crystal & space group & method & computed electronic band gap [eV] \\
\hline
CsTaB$_{2}$O$_{6}$ & P$\bar{6}$2m, #189 & HSE06 & 4.37 \\